Simulation summary

compound; symmetry; system; theory; remark; result
W3Ir5; Amm2; -; MACE-MPA-0 (machine-learned potential); -; mean atomic volume 15 Å³ per atom
ordered Hg0.5Zn0.5Se; I-42d, no. 122; at a pressure of 4.5 GPa; LDA; doubtful: the gap is so narrow that the bands may be crossed or inverted; calculated minimum direct band gap 0.139 eV
NiAu2In; P4/mmm, no. 123; -; HSE06; -; "D(E) averaged from about 0.2 eV below to about 0.2 eV above EF 0.386 states/eV per atom; mean carrier speed at the Fermi energy 8.124 10⁵ m/s"
LiSbS2; Pnma, no. 62; -; BEEF-vdW; -; ΔHf -0.8 eV per atom
Sr2CdO3; Immm, no. 71; -; HSE06; -; mean atomic volume 16 Å³ per atom
LaBiFeAlO6; R3, no. 146; -; PBEsol; not the ground state; bulk modulus 164 GPa
ordered W0.5Mo0.5Pt2; P4/mmm, no. 123; +0.8% uniaxial strain parallel to [001]; PBEsol; -; "D(E) averaged from about 0.2 eV below to about 0.2 eV above EF 0.687 states/eV per atom; E_strain 0.934 meV atom⁻¹; axial stress under uniaxial loading (tensile positive) 2.538 GPa"
CoI3; R-3, no. 148; at a pressure of 4.5 GPa; vdW-DF-cx; doubtful: the gap is so narrow that the bands may be crossed or inverted; calculated electronic band gap 0.1 eV